1. ScPaTe4 (space group C2/m, monoclinic): r²SCAN+rVV10 shifted to the HSE06 gap RI at 589 nm (almost normal to the bc plane) 3.41, refractive index at 589 nm for light polarized along b 4.21, refractive index at 589 nm at 3° to the c axis 4.36